Calculated properties

When an O atom (bonded to 1 In, 1 Ga and 2 Zn; 2.47 Å from the defect) at an O vacancy (charge +2; the missing O was bonded to 3 In and 1 Zn; nearest metals In at 2.1 Å, Zn at 2.2 Å, In at 2.4 Å, In at 2.9 Å and Ga at 3.0 Å) in amorphous InGaZnO4 is calculated with HSE06 on r2SCAN geometries (remark: such values missed their lab check; a learned potential made the glass), the quadrupole coupling C_Q of ¹⁷O is 2.28 MHz.